r²SCAN+D3(BJ) run on BaSeSO6 [R3] (remark: without LO-TO splitting) finished: highest Γ-point phonon frequency = 1253 cm⁻¹
DFT-HSE06 run on Ga3BNP3 [Amm2] finished: calculated lowest direct bandgap = 0.549 eV
DFT-PBEsol run on CsTlO2 [R3m] (remark: without LO-TO splitting) finished: highest Γ-point phonon frequency = 399 cm⁻¹
DFT-HSE06 run on CaScCu2Sn2 [P-3m1] finished: heat of formation = -0.55 eV per atom
PET-MAD-S 1.6 (machine-learned potential) run on Ti4Si2CN [P-3m1] finished: atomic volume = 12.6 Å3/atom
PET-OMat-S (machine-learned potential) run on Cs3LaY2S6 [Cm] finished: atomic volume = 30.7 Å3/atom
MS2 run on ZrMoS3Te [P3m1] finished: net magnetization = 0.12 μB/atom
GLLB-SC run on Sr2PBr [I41/amd] finished: CBM effective mass = 0.45 mₑ
DFT-HSE06 run on WMo2Ru2 [Fmm2] finished: DOS within ~0.4 eV of EF = 0.595 states/eV per atom
r²SCAN+rVV10 run on white tin (Sn), ε_[100] = +0.5%, uniaxial finished: DOS within ~0.2 eV of EF = 0.436 states/eV per atom, ⟨vF⟩ = 13.34 10⁵ m/s, strain energy per atom = 0.094 meV/atom, uniaxial stress (tension positive) = 0.172 GPa
DFT (LDA) run on BeMgSe2 [P-4m2] finished: CBM effective mass = 0.51 mₑ
vdW-DF3-opt1 run on MgTe [Fm-3m], +4.5% biaxial strain in the (111) plane, other dimensions held finished: strain energy per atom = 35.47 meV/atom, avg. in-plane stress (+ = tension) = 4.408 GPa
vdW-DF2 run on Mo2O3 [R-3c] finished: DOS within ~0.4 eV of EF = 0.181 states/eV per atom
MACE-MPA-0 (machine-learned potential) run on rock-salt CdS [Fm-3m], (110) plane strained biaxially by -1% finished: strain energy per atom = 1.532 meV/atom, avg. in-plane stress (+ = tension) = -1.185 GPa
PET-OMAD-S (machine-learned potential) run on CaSbN [P21/m] finished: heat of formation = -0.65 eV per atom
r²SCAN+D3(BJ)-ATM run on ReWSe3Te [P3m1] finished: atomic volume = 21.6 Å3/atom